LDA predicts that AlYPd2 in P4/mmm (on the lattice of MgYPd2) has a DOS near EF (about ±0.2 eV) of 0.490 states/eV per atom and a mean Fermi speed of 6.244 10⁵ m/s.
PBEsol gives lanthanum aluminum germanide in I41md a DOS near EF (about ±0.4 eV) of 0.306 states/eV per atom.
HSE06 predicts that MnHgS2 in Pmc21 (remark: not the ground state) has an average volume per atom of 24.2 Å³/atom.
HSE06 gives Sb4O7 in P-1 a bulk modulus B0 of 45 GPa.